| Formula | Symmetry | Case | Functional | Remark | Result |
|---|---|---|---|---|---|
| Hf₄IrTl | P4/mmm | - | DFT-r2SCAN | - | Ep,mid/Ep,max of the three principal plasma energies 1; total solar absorptance of a smooth, flat surface 45 %; daylight transmittance at a film thickness of 10 nm 18 %; −ε1/ε2 at 633 nm 0.00; optical reflectivity at a wavelength of 633 nm 52 %; reflectance contrast between polarisations at 633 nm 7 points |
| Ho₂Fe₃Al | R3̄m | - | DFT-r2SCAN | 4f moments left out | net magnetic moment μ 0.0 μ_B/atom |
| barium trisulfide (BaS₃) | P4̄2₁m | (001) facet | r2SCAN+rVV10 | - | surface formation energy 0.6 J m-2 |
| MgCd₂Se₃ | Imm2 | - | phonons at Γ and the response to a field (r2SCAN+rVV10) | - | relative permittivity εr (static, AMSET input) 8.5; effective polar optical phonon energy 27 meV |
| NaGaSi₂O₆ clinopyroxene | - | - | G0W0@r2SCAN, before the exciton | - | calculated fundamental gap from G0W0 without electron–hole interaction 7.94 eV |
| K₃Ca₂Cl₇ | Cmc2₁ | - | DFT-r2SCAN | - | density 2.04 g/cm³; cohesive energy (E_coh) 3.82 eV/atom |
| Bi₃AlS₆ | P2₁/m | - | DFT-HSE06 | - | calculated lowest direct bandgap 1.95 eV |
| Cs6PbSe4 | P63mc | - | r2SCAN+rVV10 | - | G 5 GPa; modulus of elasticity in tension 14 GPa |
| cesium pentatitanate (Cs₂Ti₅O₁₁) | C2/m | gap: own, wavelength: 589, thickness: 500 | r2SCAN with independent particles and r2SCANh's gap, at long wavelengths | - | static refractive index in the independent-particle approximation 1.99; static birefringence Δn (IPA) 0.117 |
| Ca₇Tl₂AlO₂ | Cmmm | - | vdW-DF-cx | - | formation energy per atom -1.3 eV/atom |
| AgInSeS | I212121 | temperature: 300 | Boltzmann equation in PET-OMat, on a structure that the potential relaxed and DFT didn't | - | average κL at 300 K (MLIP, BTE) 1.02 W m⁻¹ K⁻¹; lattice thermal conductivity along the most conductive direction at 300 K from the Boltzmann transport equation with a machine-learned potential 1.12 W m⁻¹ K⁻¹; lowest directional lattice thermal conductivity at 300 K from the Boltzmann transport equation with a machine-learning interatomic potential 0.92 W m⁻¹ K⁻¹; ratio of largest to smallest principal lattice thermal conductivity at 300 K from the phonon Boltzmann equation with a machine-learnt potential 1.22; Tr(κL)/3 of the isotope-pure crystal at 300 K from the phonon Boltzmann equation with an ML interatomic potential 1.02 W m⁻¹ K⁻¹; MLIP-BTE average phonon linewidth normalized by frequency at 300 K 4.82 % |
| HfAu | Pm3̄m | - | DFT-PBEsol | - | volume per atom 19 Å^3/atom |
| AgAlGeTe₄ | I4̄ | - | perturbation theory (r2SCAN) | - | ε∞ used in AMSET 10.2 |
| cesium titanium iodide (Cs₂TiI₆) | Fm3̄m | - | r2SCAN+rVV10 | - | density 4.79 g/cm³; E_hull (compound itself excluded from the hull) -61 meV/atom; cohesive energy (E_coh) 3.02 eV/atom |
| Na₂LiMn(CO₃)(PO₄) | P1 | - | r2SCAN+U, with HSE06's ε∞ | - | ε(0) 7 |
| Sr2Cu5Al5 | Amm2 | (010) surface | DFT-r2SCAN | - | surface formation energy 1.1 J m-2 |